Simulation summary

| Formula | System | Theory | Remark | Distance from O to B (the 2 nearest B among the neighbors of O and of its starting site) [Å] | Stretching force constant between O and B (the 2 nearest B among the neighbors of O and of its starting site) [eV/Å²] | Distance from O to B (the 3rd to 4th nearest B among the neighbors of O and of its starting site) [Å] | Stretching force constant between O and B (the 3rd to 4th nearest B among the neighbors of O and of its starting site) [eV/Å²] |
|---|---|---|---|---|---|---|---|
| c-boron phosphide | oxygen incorporated on the phosphorus sublattice (O_P), charge -1, O relaxed off the site | DFT-HSE06 | from a small supercell, whose images affect the defect strongly | 1.47 | 12.7 | 2.52 | -0.5 |